rev-vdW-DF2 predicts that HfH(cyclo[CCHCHCHCH])Cp(NH)Cl adsorbed on Hf/N-terminated HfN(100) (remark: some starts fell apart, so it may be short-lived) has a minimum adsorbate–surface Hf–N distance of 2.60 Å, a shortest adsorbate-surface Hf-Hf bond length of 3.34 Å, a minimum adsorbate–surface C–Hf distance of 2.31 Å, a minimum adsorbate–surface Cl–Hf distance of 2.53 Å, a minimum adsorbate–surface H–Hf distance of 2.01 Å and a minimum adsorbate–surface N–Hf distance of 2.07 Å.